Computed values

r2SCAN+rVV10 predicts that Sc3In2N5 [R-3m] has a calculated minimum direct band gap of 1.631 eV.